ordered Ba0.5Sr0.5Cu2B2O6 (space group I422, No. 97) by PBE (remark: not the ground state; doubtful) → net magnetic moment μ 0.18 μ_B/atom
TiWAl (space group Fmm2, No. 42) by PET-OMat-S (machine-learned potential) → average volume per atom 16.1 Å^3/atom